PET-OMat-S (machine-learned potential) run on MgZrNi2Bi2 (I-42d) finished: B0 = 89 GPa
r2SCAN meta-GGA run on InAl₂BP₄ (Amm2, no. 38) finished: B0 = 89 GPa
PET-OMat-S (machine-learned potential) run on MnPtCu2 (I4/mmm) finished: B0 = 147 GPa
GGA-PBEsol run on La2NiGaSi2 (Imm2) finished: B0 = 92 GPa
PET-OMat-S (machine-learned potential) run on Nb2Cr3Si (P63/mmc) finished: B0 = 219 GPa
PET-OMat-S (machine-learned potential) run on Hg₃ZnSe₄ (I4̄2m, no. 121) finished: B0 = 45 GPa
SevenNet-l3i5 (machine-learned potential) run on MnFeNi₂ (R3m, no. 160) finished: B0 = 332 GPa
GGA-PBEsol run on NpRh3 (R-3m) finished: B0 = 229 GPa
MACE-MPA-0 (machine-learned potential) run on Hf₄CN₃ (P3̄m1, no. 164) finished: B0 = 268 GPa
r2SCAN meta-GGA run on cadmium monoxide (Fm3̄m, no. 225) finished: B0 = 150 GPa [expt.: bulk modulus = 148 GPa (halite, static compression)]
MACE-MPA-0 (machine-learned potential) run on Fe₃Co₂Ni₃B₄ (Cm, no. 8) finished: B0 = 237 GPa
EAM (force field) run on FeCo₄NiPd₂ (Cm, no. 8) finished: B0 = 165 GPa
GGA-PBEsol run on Cu₃IrIn₈ (Pm3̄m, no. 221) finished: B0 = 80 GPa
PET-MAD-S 1.6+D3(BJ) (machine-learned potential) run on Zn₄TeSe₃ (R3̄m, no. 166) finished: B0 = 32 GPa
HSE06 hybrid DFT run on rutile hafnium dioxide (P4₂/mnm, no. 136) (remark: doubtful: two programs disagree under PBEsol) finished: B0 = 226 GPa [expt.: HfO2 (PbCl2 type, Pnma): bulk modulus = 340 GPa]
rVV10 run on GaGeSe (R-3m) finished: B0 = 37 GPa
GGA-PBEsol run on LaRhPdSi₂ (I4̄m2, no. 119) finished: B0 = 134 GPa
GGA-PBEsol run on Au4Cu4Ge (I4/mmm) finished: B0 = 153 GPa
GGA-PBEsol run on CaMgAuIn (C2/m) finished: B0 = 55 GPa
GGA-PBEsol run on Na₂Li₂CaBi₂ (R3̄m, no. 166) finished: B0 = 26 GPa
MACE-MPA-0+D3(BJ) (machine-learned potential) run on Sc₂Bi₂Sb₂Te₉ (Cm, no. 8) finished: B0 = 30 GPa
GGA-PBEsol run on Ca₂CdO₃ (Immm, no. 71) finished: B0 = 123 GPa
GGA-PBEsol run on Sn₂Ge₃Se₄Te (Cm, no. 8) finished: B0 = 43 GPa
SevenNet-l3i5 (machine-learned potential) run on Ni₄Al₂Si₅Ge (P1, no. 1) finished: B0 = 144 GPa